Ge2BiSbSe5 (No. 8) by PBEsol => energy of mixing from Ge2Sb2Se5 and Ge2Bi2Se5 in the Cm structure 2.141 meV/atom